DFT results

According to r²SCAN, FePt3 (I4/mmm) has an ε1 at 633 nm of -8.6 and an imaginary part of the dielectric function at 633 nm of 37.
At the r²SCAN level, Ti3MoAl (Cmcm) shows a density of states at the Fermi energy of 0.96 per eV per atom.